With AM05, we obtain for a neutral vacancy on the U sublattice (VU) in UCs2O2Cl4 (C2/m, No. 12) (relative to the pure elements, supercell of 36 atoms) (remark: doubtful: it includes the strain energy of another functional's geometry) a formation energy of 13.90 eV.
With r2SCAN meta-GGA, we obtain for Ga4NP2As (P3m1) a volume of 18.5 Å³ per atom.
Calculations on an O-on-B substitution (OB) in AlB2 (P6/mmm, No. 191) (1-in-36 replacement) with BEEF-vdW (remark: doubtful: it includes the strain energy of another functional's geometry) yield a substitution energy of -0.01 eV.
Calculations on V3C2 (Cmcm, No. 63) with r2SCAN meta-GGA yield a formation energy of -0.64 eV per atom.
Calculations on Mo3WP6SbAs (Cm, No. 8) with PET-OMAD-S (machine-learned potential) yield a shear modulus (Hill average) of 99.14 GPa, a Young's modulus (Hill average) of 248.6 GPa, a highest zone-centre vibration of the computed cell of 466.0 cm⁻¹, an energy of mixing from WMo3P6As2 and WMo3P6Sb2 in the Cm structure of 1.097 meV/atom, a Poisson's ratio (Hill average) of 0.254 and a longitudinal speed of sound in a polycrystal of 6.270 km/s.
Calculations on a thin (0001)-oriented layer of Co3Fe2 (approximately 8 Å thick, {111} in cubic notation, with nickel replacing the outermost cobalt) with optB88-vdW yield a work function of 4.12 eV.
Calculations on the PdPtBa2(010) surface (P2_1/m, No. 11) (thickness t = 9.2 Å) with SG4 yield a surface energy of 0.70 J/m².
Calculations on Co substituting for Ni in FeNiSe4 (C2/m) (1 in 6) with BEEF-vdW yield a density of states within about 0.4 eV of the Fermi level of 0.729 states/eV per atom, a spin polarisation near the Fermi level of -40.19 %, a net spin moment of the cell of 8.831 μB and a largest spin moment on one atom of 1.620 μB.